the Σ9 (7 7 10)/(-1 -1 14)[1-10] asymmetric tilt grain boundary in bcc W; r2SCAN; nearest-neighbour W–W spacing (minimum) 2.48 Å